Simulation summary

Task: estimate the DFT (r2SCAN) result for the 197Au Mössbauer parameters of monoclinic Rh₂AuAl₈ in C2/m, No. 12.
Answer: quadrupole splitting ΔE_Q of Au 1.22 mm/s, electric field gradient (EFG) V_zz at gold nuclei 11.4 ×10²¹ V/m² and Au quadrupolar asymmetry parameter η_Q 0.13

Q: What does DFT (r2SCAN) give for the 193Ir Mössbauer parameters of monoclinic Ti₄Ir₂Pd₃ in C2/m, No. 12?
A: The quadrupole splitting ΔE_Q of Ir is -1.63 mm/s, the electric field gradient (EFG) V_zz at iridium nuclei is -9.92 ×10²¹ V/m² and the Ir quadrupolar asymmetry parameter η_Q is 0.64.

Q: What does DFT (r2SCAN) give for the 193Ir Mössbauer spectrum of ZrIrSi2 in Cmcm?
A: The quadrupole splitting ΔE_Q of Ir is 2.81 mm/s, the electric field gradient (EFG) V_zz at iridium nuclei is 16.8 ×10²¹ V/m² and the Ir quadrupolar asymmetry parameter η_Q is 0.74.

Q: What does r²SCAN+rVV10 give for the 197Au Mössbauer parameters of orthorhombic AuSbO₄ in Cmmm, No. 65?
A: The quadrupole splitting ΔE_Q of Au is -3.08 mm/s, the electric field gradient (EFG) V_zz at gold nuclei is -27.4 ×10²¹ V/m² and the Au quadrupolar asymmetry parameter η_Q is 0.61.

Task: estimate the DFT (r2SCAN) result for the 197Au Mössbauer parameters of tetragonal Ba₂AuScO₄ in P4/mmm, No. 123.
Answer: quadrupole splitting ΔE_Q of Au -5.65 mm/s, electric field gradient (EFG) V_zz at gold nuclei -53.3 ×10²¹ V/m² and Au quadrupolar asymmetry parameter η_Q 0.00

Task: estimate the DFT (r2SCAN) result for the 197Au Mössbauer spectrum of MgAuZn2 in Cmcm.
Answer: quadrupole splitting ΔE_Q of Au -0.77 mm/s, electric field gradient (EFG) V_zz at gold nuclei -6.77 ×10²¹ V/m² and Au quadrupolar asymmetry parameter η_Q 0.69

Task: estimate the DFT (r2SCAN) result for the 193Ir Mössbauer parameters of tetragonal BaIrN in P4₂/mmc, No. 131.
Answer: quadrupole splitting ΔE_Q of Ir -8.67 mm/s, electric field gradient (EFG) V_zz at iridium nuclei -56.1 ×10²¹ V/m² and Ir quadrupolar asymmetry parameter η_Q 0.13

Task: estimate the DFT (r2SCAN) result for the 193Ir Mössbauer parameters of tetragonal Ca₂IrCuN in P4/mmm, No. 123.
Answer: quadrupole splitting ΔE_Q of Ir -8.36 mm/s, electric field gradient (EFG) V_zz at iridium nuclei -54.2 ×10²¹ V/m² and Ir quadrupolar asymmetry parameter η_Q 0.00

Task: estimate the DFT (r2SCAN) result for the 197Au Mössbauer parameters of orthorhombic Gd₄Au₂O₉ in Pbcn, No. 60.
Answer: quadrupole splitting ΔE_Q of Au 1.03 mm/s, electric field gradient (EFG) V_zz at gold nuclei 9.57 ×10²¹ V/m² and Au quadrupolar asymmetry parameter η_Q 0.34

Task: estimate the DFT (r2SCAN) result for the 197Au Mössbauer parameters of hexagonal YAuSb in P6₃/mmc, No. 194.
Answer: quadrupole splitting ΔE_Q of Au -0.77 mm/s, electric field gradient (EFG) V_zz at gold nuclei -7.25 ×10²¹ V/m² and Au quadrupolar asymmetry parameter η_Q 0.00

Task: estimate the DFT (r2SCAN) result for the 197Au Mössbauer parameters of tetragonal GdAu₂Si₂ in I4/mmm, No. 139.
Answer: quadrupole splitting ΔE_Q of Au -1.32 mm/s, electric field gradient (EFG) V_zz at gold nuclei -12.5 ×10²¹ V/m² and Au quadrupolar asymmetry parameter η_Q 0.01

Task: estimate the DFT (r2SCAN) result for the 193Ir Mössbauer parameters of rhombohedral Sc₄IrZn₂Al in R-3m, No. 166.
Answer: quadrupole splitting ΔE_Q of Ir 1.19 mm/s, electric field gradient (EFG) V_zz at iridium nuclei 7.74 ×10²¹ V/m² and Ir quadrupolar asymmetry parameter η_Q 0.00

Q: What does r²SCAN+rVV10 give for the 197Au Mössbauer spectrum of FrRb2Au3P2 in R-3m?
A: The quadrupole splitting ΔE_Q of Au is -6.05 mm/s, the electric field gradient (EFG) V_zz at gold nuclei is -57.0 ×10²¹ V/m² and the Au quadrupolar asymmetry parameter η_Q is 0.05.

Task: estimate the DFT (r2SCAN) result for the 193Ir Mössbauer parameters of tetragonal Hf₂IrAu in P4/mmm, No. 123.
Answer: quadrupole splitting ΔE_Q of Ir -1.23 mm/s, electric field gradient (EFG) V_zz at iridium nuclei -7.95 ×10²¹ V/m² and Ir quadrupolar asymmetry parameter η_Q 0.00

Task: estimate the DFT (r2SCAN) result for the 197Au Mössbauer parameters of tetragonal Rb₂NaAuF₆ in I4/m, No. 87.
Answer: quadrupole splitting ΔE_Q of Au -3.96 mm/s, electric field gradient (EFG) V_zz at gold nuclei -37.3 ×10²¹ V/m² and Au quadrupolar asymmetry parameter η_Q 0.00

Q: What does DFT (r2SCAN) give for the 193Ir Mössbauer parameters of cubic Mg₃MnIr₂ in Fd-3m, No. 227?
A: The quadrupole splitting ΔE_Q of Ir is -1.39 mm/s, the electric field gradient (EFG) V_zz at iridium nuclei is -8.97 ×10²¹ V/m² and the Ir quadrupolar asymmetry parameter η_Q is 0.21.

Task: estimate the DFT (r2SCAN) result for the 197Au Mössbauer parameters of tetragonal Ag₁₅AuIn₄ in P4/mmm, No. 123.
Answer: quadrupole splitting ΔE_Q of Au 0.22 mm/s, electric field gradient (EFG) V_zz at gold nuclei 2.10 ×10²¹ V/m² and Au quadrupolar asymmetry parameter η_Q 0.00

Q: What does DFT (r2SCAN) give for the 193Ir Mössbauer parameters of tetragonal SrLa₂MgIr in P4/mmm, No. 123?
A: The quadrupole splitting ΔE_Q of Ir is -7.87 mm/s, the electric field gradient (EFG) V_zz at iridium nuclei is -51.0 ×10²¹ V/m² and the Ir quadrupolar asymmetry parameter η_Q is 0.00.

Q: What does DFT (r2SCAN) give for the 193Ir Mössbauer parameters of trigonal RhIrPt in P3m1, No. 156?
A: The quadrupole splitting ΔE_Q of Ir is 0.70 mm/s, the electric field gradient (EFG) V_zz at iridium nuclei is 4.51 ×10²¹ V/m² and the Ir quadrupolar asymmetry parameter η_Q is 0.00.

Task: estimate the r²SCAN+rVV10 result for the 193Ir Mössbauer spectrum of PdIrTe4 in P2/m.
Answer: quadrupole splitting ΔE_Q of Ir 1.48 mm/s, electric field gradient (EFG) V_zz at iridium nuclei 9.55 ×10²¹ V/m² and Ir quadrupolar asymmetry parameter η_Q 0.17

Q: What does DFT (r2SCAN) give for the 197Au Mössbauer parameters of orthorhombic Y₂Au₄Zn₅ in Fmmm, No. 69?
A: The quadrupole splitting ΔE_Q of Au is -0.96 mm/s, the electric field gradient (EFG) V_zz at gold nuclei is -8.97 ×10²¹ V/m² and the Au quadrupolar asymmetry parameter η_Q is 0.25.

Q: What does DFT (r2SCAN) give for the 197Au Mössbauer parameters of orthorhombic AgAu₂Zn in Cmmm, No. 65?
A: The quadrupole splitting ΔE_Q of Au is 0.98 mm/s, the electric field gradient (EFG) V_zz at gold nuclei is 8.02 ×10²¹ V/m² and the Au quadrupolar asymmetry parameter η_Q is 0.97.

Task: estimate the DFT (r2SCAN) result for the 193Ir Mössbauer spectrum of Fe2IrPd in Pmmm.
Answer: quadrupole splitting ΔE_Q of Ir 1.23 mm/s, electric field gradient (EFG) V_zz at iridium nuclei 6.95 ×10²¹ V/m² and Ir quadrupolar asymmetry parameter η_Q 0.97

Task: estimate the DFT (r2SCAN) result for the 197Au Mössbauer parameters of orthorhombic HfPdAu₂ in Pmmn, No. 59.
Answer: quadrupole splitting ΔE_Q of Au -0.61 mm/s, electric field gradient (EFG) V_zz at gold nuclei -5.18 ×10²¹ V/m² and Au quadrupolar asymmetry parameter η_Q 0.87